Computed values

BeTe$_{4}$Zn$_{3}$ in P$\bar{4}$3m, #215 | DFT-r2SCAN | ρ: 5.50 g/cm³ | decomposition energy (negative if stable): 12 meV atom⁻¹ | cohesion energy: 2.69 eV per atom
MgZn2O3 in R3m, thickness: 300, lifetime: 1 | a device simulation on DFT inputs | long-wavelength half-maximum point of the spectral response: 286 nm
2H-AlN, density: 18, kelvin: 300, masses: electron 0.31 hole 1.78 | the equilibrium of donors and electrons | Fermi level position below the conduction band minimum at room temperature: 0.72 eV
zinc-blende SZn in F$\bar{4}$3m, #216 | DFT-r2SCAN | calculated lowest direct bandgap: 2.70 eV [lab value: band gap 3.6 eV (β, 0 K)]